compound; case; method; remark; transition level above valence band of Si (-1/-2) [eV]
B replacing one Si atom near the interface of the SiO2/Si(001) stack after H addition; 0.6 Å on the silicon side of interface no. 1; DFT-HSE06; "one site in one model; a metastable level; this method missed its lab check"; 1.04
a Si vacancy near the interface of HfSiO4 on Si(001); 0.4 Å into the Si from interface 1, the upper (001) face of Si against HfSiO4, at a site bonded to 2 O + 2 Si; TASK; "one site in one model; a metastable level in HSE06; includes a wider rearrangement of the stack; not converged with the cell's size; the same calculation in HSE06 missed its lab check"; 0.72